Calculated properties

compound & case & theory & remark & result \\
\hline
(100) 180° domain wall in orthorhombic Pca21 Hf0.5Zr0.5O2 & with the tetragonal pattern reversed and the polar layers in register, cations ordered in planes that alternate along c, at -1% biaxial strain across the polar axis & GGA-PBEsol & not checked against measurements; the functionals may have ended in unlike forms of the wall & wall energy 206.3 mJ/m² \\
(010) 180° domain wall in orthorhombic Pca21 Hf0.75Zr0.25O2 & with the tetragonal pattern reversed and the polar layers in register, which is locally Pbca, cations ordered with one Zr in each 12-atom cell & HSE06 on r2SCAN+rVV10 geometries & not checked against measurements & wall energy -16.5 mJ/m² \\
(010) 180° domain wall in orthorhombic Pca21 Hf0.125Zr0.875O2 & tetragonal distortion pattern reversed across the wall, polar layers aligned, Pbca-like at the wall, single random configuration of 168 sites & HSE06 on r2SCAN+rVV10 geometries & not checked against measurements & wall energy -4 mJ/m² \\
(11-20)-oriented 180° domain wall in Al0.667Mg0.167Zr0.167N with the wurtzite structure & armchair 180° wall, one random site decoration, 240 sites & LDA on r2SCAN+rVV10 geometries & not checked against measurements & wall energy 236 mJ/m²; mean barrier for the wall to move one step, held flat 145 mJ/m² \\
the 180° domain wall on (010) in polar orthorhombic (Pca21) Hf0.875Zr0.125O2 & with the tetragonal pattern reversed and the polar layers in register, which is locally Pbca, one random arrangement of 168 sites & HSE06 on r2SCAN+rVV10 geometries & not checked against measurements & wall energy -19 mJ/m²; mean barrier for the wall to move one step, held flat (with oxygen staying in its cation tetrahedron) 571 mJ/m² \\